DFT results

We ran vdW-DF2 on BCl₃ adsorbed on the clean Pd(111) surface (coverage 0.95 per nm², intact) and found that its shortest bond length between an B atom of the adsorbate and an Pd atom of the surface is 2.15 angstrom.